Calculations on a Ga atom (bonded to 4 O; 3.86 Å from the defect) at an O vacancy holding one H (charge -1; as H on metal; the missing O was bonded to 3 In and 1 Zn; nearest metals Zn at 1.9 Å, In at 2.2 Å, In at 2.2 Å, In at 2.8 Å and Zn at 3.5 Å) in non-crystalline In–Ga–Zn oxide with [In]:[Ga]:[Zn] = 2:1:1 with LAK on r2SCAN geometries (remark: such values missed their lab check; a learned potential made the glass; it may ionize in a larger cell; metals trap two of the electrons, and in HSE06 such forms are almost never as stable as charge +1) yield a quadrupole coupling C_Q of ⁷¹Ga of 12.5 MHz. With LAK on r2SCAN geometries, we obtain for a Ga atom (bonded to 5 O; 2.83 Å from the defect) at interstitial H (charge -1; as a hydroxyl; nearest metals In at 2.3 Å, Ga at 2.5 Å, In at 2.5 Å, Ga at 2.8 Å and Zn at 3.0 Å) in a-InGaZnO4 cooled at a rate of 3 × 10¹² K/s (remark: such values missed their lab check; a learned potential made the glass; metals trap two of the electrons, and in HSE06 such forms are almost never as stable as charge +1) a quadrupole coupling C_Q of ⁷¹Ga of 26.5 MHz. With DFT-r2SCAN, we obtain for a Ga atom (bonded to 4 O; 3.93 Å from the defect) at an O vacancy (charge +2; the missing O was bonded to 1 Ga and 3 Zn; nearest metals Ga at 2.1 Å, Zn at 2.2 Å, Zn at 2.2 Å, Zn at 2.2 Å and Ga at 3.0 Å) in a-Ga-Zn-O (cation ratio Ga:Zn = 1:1) (remark: such values missed their lab check; a learned potential made the glass; includes a lasting rearrangement of the glass) a quadrupole coupling C_Q of ⁷¹Ga of -13.7 MHz and a field-gradient asymmetry η of 0.65. Calculations on a Ga atom (bonded to 4 O at 1.81 to 1.88 Å) (the higher in coupling of 2 such) in a-In-Ga-O (cation ratio In:Ga = 1:2) (defect-free, melt-quenched sample 1) with HSE06 on r2SCAN geometries (remark: such values missed their lab check; a learned potential made the glass) yield a quadrupole coupling C_Q of ⁷¹Ga of -11.9 MHz. Calculations on a Ga atom (bonded to 4 O; 3.94 Å from the defect) at an O vacancy (charge 0; the missing O was bonded to 2 In and 2 Zn; nearest metals Zn at 1.6 Å, Zn at 1.7 Å, In at 1.9 Å, In at 2.6 Å and Ga at 3.4 Å) in non-crystalline In–Ga–Zn oxide with [In]:[Ga]:[Zn] = 2:1:2 with DFT-r2SCAN (remark: such values missed their lab check; a learned potential made the glass) yield a quadrupole coupling C_Q of ⁷¹Ga of -9.1 MHz and a field-gradient asymmetry η of 0.64. Calculations on a Ga atom (bonded to 4 O; 3.94 Å from the defect) at an O vacancy holding one H (charge -1; as H on metal; the missing O was bonded to 1 In and 3 Ga; nearest metals Ga at 1.8 Å, Ga at 2.2 Å, In at 2.2 Å, Ga at 2.4 Å and Ga at 3.0 Å) in non-crystalline In–Ga–Zn oxide with [In]:[Ga]:[Zn] = 1:3:2 with HSE06 on r2SCAN geometries (remark: such values missed their lab check; a learned potential made the glass; metals trap two of the electrons, and in HSE06 such forms are almost never as stable as charge +1; includes a lasting rearrangement of the glass) yield a quadrupole coupling C_Q of ⁷¹Ga of -18.0 MHz. Calculations on a Ga atom (bonded to 5 O at 1.87 to 1.97 Å) in non-crystalline In–Ga–Zn oxide with [In]:[Ga]:[Zn] = 3:1:2 (defect-free, melt-quenched sample 6) with r2SCAN with semicore states (remark: such values missed their lab check; a learned potential made the glass) yield a quadrupole coupling C_Q of ⁷¹Ga of 5.3 MHz. Calculations on a Ga atom (bonded to 4 O at 1.84 to 1.93 Å) in a-Ga-Zn-O (cation ratio Ga:Zn = 5:1) (defect-free, melt-quenched sample 1) with DFT-r2SCAN (remark: such values missed their lab check; a learned potential made the glass) yield a quadrupole coupling C_Q of ⁷¹Ga of 13.4 MHz and a field-gradient asymmetry η of 0.82. With HSE06 on r2SCAN geometries, we obtain for a Ga atom (bonded to 4 O at 1.82 to 1.95 Å) in non-crystalline In–Ga–Zn oxide with [In]:[Ga]:[Zn] = 1:4:1 (defect-free, melt-quenched sample 1) (remark: such values missed their lab check; a learned potential made the glass) a quadrupole coupling C_Q of ⁷¹Ga of 14.9 MHz. With HSE06 on r2SCAN geometries, we obtain for a Ga atom (bonded to 4 O at 1.79 to 1.95 Å) in a-In-Ga-O (cation ratio In:Ga = 1:5) (defect-free, melt-quenched sample 1) (remark: such values missed their lab check; a learned potential made the glass) a quadrupole coupling C_Q of ⁷¹Ga of 27.9 MHz. Calculations on a Ga atom (bonded to 4 O; 2.80 Å from the defect) at an O vacancy (charge +2; the missing O was bonded to 1 In, 1 Ga and 2 Zn; nearest metals Zn at 2.4 Å, In at 2.4 Å, Zn at 2.6 Å, Ga at 2.8 Å and Ga at 3.6 Å) in non-crystalline In–Ga–Zn oxide with [In]:[Ga]:[Zn] = 1:1:2 with DFT-r2SCAN (remark: such values missed their lab check; a learned potential made the glass; includes a lasting rearrangement of the glass) yield a quadrupole coupling C_Q of ⁷¹Ga of 28.8 MHz and a field-gradient asymmetry η of 0.41. Calculations on a Ga atom (bonded to 4 O; 3.60 Å from the defect) at an O vacancy holding two H (charge 0; as two H on metals; the missing O was bonded to 2 In, 1 Ga and 1 Zn; nearest metals Ga at 2.2 Å, Zn at 2.2 Å, In at 2.2 Å, In at 2.3 Å and In at 3.6 Å) in amorphous In-Ga-Zn oxide (In:Ga:Zn = 10:1:1) with HSE06 on r2SCAN geometries (remark: such values missed their lab check; a learned potential made the glass) yield a quadrupole coupling C_Q of ⁷¹Ga of -15.7 MHz. With LAK on r2SCAN geometries, we obtain for a Ga atom (bonded to 4 O; 2.70 Å from the defect) at interstitial H (charge +1; as a hydroxyl; nearest metals In at 2.4 Å, In at 2.6 Å, Ga at 2.7 Å, In at 3.1 Å and In at 3.3 Å) in non-crystalline In–Ga–Zn oxide with [In]:[Ga]:[Zn] = 2:2:1 (remark: such values missed their lab check; a learned potential made the glass; includes a lasting rearrangement of the glass) a quadrupole coupling C_Q of ⁷¹Ga of 13.3 MHz. Calculations on a Ga atom (bonded to 4 O at 1.82 to 1.91 Å) (the higher in coupling of 2 such) in non-crystalline In–Ga–Zn oxide with [In]:[Ga]:[Zn] = 1:2:1 (defect-free, melt-quenched sample 1) with LAK on r2SCAN geometries (remark: such values missed their lab check; a learned potential made the glass) yield a quadrupole coupling C_Q of ⁷¹Ga of 21.6 MHz. Calculations on a Ga atom (with a share of the trapped electrons; neighbours O at 1.96, 1.97, 1.98 and 2.17 Å; nearest metal Ga at 2.52 Å; 1.72 Å from the defect) at an O vacancy (charge 0; the missing O was bonded to 3 Ga; nearest metals Ga at 1.3 Å, Ga at 1.7 Å, Ga at 2.4 Å, Ga at 3.3 Å and Ga at 3.7 Å) in Ga2O3 in the amorphous state with HSE06 on r2SCAN geometries (remark: such values missed their lab check; a learned potential made the glass) yield a quadrupole coupling C_Q of ⁷¹Ga of -17.0 MHz and a field-gradient asymmetry η of 0.33. Calculations on a Ga atom (bonded to 4 O; 3.72 Å from the defect) at an O vacancy (charge 0; the missing O was bonded to 2 Ga and 1 Zn; nearest metals Ga at 1.5 Å, Ga at 1.6 Å, Zn at 2.0 Å, Zn at 2.7 Å and Zn at 3.6 Å) in a-Ga-Zn-O (cation ratio Ga:Zn = 1:2) with DFT-r2SCAN (remark: such values missed their lab check; a learned potential made the glass) yield a quadrupole coupling C_Q of ⁷¹Ga of 14.2 MHz and a field-gradient asymmetry η of 0.78. With HSE06 on r2SCAN geometries, we obtain for a Ga atom (bonded to 4 O; 3.32 Å from the defect) at an O vacancy holding two H (charge 0; as two H on metals; the missing O was bonded to 1 In and 2 Ga; nearest metals Ga at 1.9 Å, Ga at 2.0 Å, In at 2.2 Å, In at 3.5 Å and Ga at 3.7 Å) in amorphous In-Ga oxide (In:Ga = 1:1) (remark: such values missed their lab check; a learned potential made the glass) a quadrupole coupling C_Q of ⁷¹Ga of 25.2 MHz.